{"compound": "α-In₂Se₃-type Al₂Se₂Te QL, atomic order Se-Al-Se-Al-Te (bottom first)", "system": "the polar form is the one with its fourfold metal below, uniform polarization reversal at fixed lattice", "method": "r2SCAN+rVV10", "remark": "not checked against measurements", "switching barrier (from the polar form) [meV per 5-atom cell]": 247.48, "switching barrier (back from the reversed form) [meV per 5-atom cell]": 163.06}
{"compound": "monolayer of Ga₂SSe₂ adopting the α-In₂Se₃ structure, layer sequence Se–Ga–S–Ga–Se from top to bottom", "system": "uniform polarization reversal at fixed lattice", "method": "r2SCAN+rVV10", "remark": "not checked against measurements", "switching barrier [meV per 5-atom cell]": 20.96}